Simulation summary

Hf3Ga3Al2 (Pmmm) / hybrid DFT (HSE06) / density of states within about 0.2 eV of the Fermi level 0.356 states/eV per atom / shear modulus (Hill average) 76.64 GPa / Young's modulus (Hill average) 186.9 GPa / Poisson's ratio (Hill average) 0.220 / longitudinal speed of sound in a polycrystal 4.792 km/s / transverse speed of sound in a polycrystal 2.872 km/s